Computed values

| formula | symmetry | system | theory | result |
|---|---|---|---|---|
| orthorhombic TaPt3 | Pmmn | - | r2SCAN meta-GGA | electronic DOS in a window of about ±0.4 eV centered on the Fermi energy 0.498 states/eV per atom |
| orthorhombic InAlN2 | Pmn21 | N_i× defect, 32-site supercell | DFT (PBEsol) | computed HOMO-LUMO gap 0.288 eV |
| trigonal Ni6Au2Cu2In5 | P3m1 | Fe_Ni defect (site 2 of 6), 1 of 18 replaced | r2SCAN meta-GGA | electronic DOS in a window of about ±0.4 eV centered on the Fermi energy 0.551 states/eV per atom; degree of spin polarisation around E_F -7.01 %; total spin magnetic moment of the cell 3.365 μB; maximum spin magnetic moment on a single atom 3.112 μB |
| RbSc5Te2Se6 | Cm | - | DFT-LDA | m_h* (harmonic average over directions) 0.274 m₀ |
| monoclinic Sn5S8Se2 | C2/m | two-dimensional structure, 1 layer thick | rVV10 | cleaving energy 0.35 J/m2 |
| Ti2N | P-31m | (10-11) surface, 12.9 Å film | r2SCAN meta-GGA | electronic DOS in a window of about ±0.2 eV centered on the Fermi energy 0.810 states/eV per atom |
| tetragonal Au3Ag12Cu | P4/mmm | Pb_Ag defect (site 1 of 5), 1 of 24 replaced | HSE06 hybrid DFT | electronic DOS in a window of about ±0.4 eV centered on the Fermi energy 0.263 states/eV per atom |
| monoclinic Ta2WMo6 | C2/m | (001) facet, thickness t = 9.8 Å | HSE06 hybrid DFT | work function Φ 3.76 eV |